Calculated properties

KLiTaNbO6 in R3 / r2SCAN (remark: doubtful: the cell and its end members may not have kept one structure) / mixing enthalpy with respect to R3 KLiTa₂O₆ and R3 KLiNb₂O₆ 3.763 meV per atom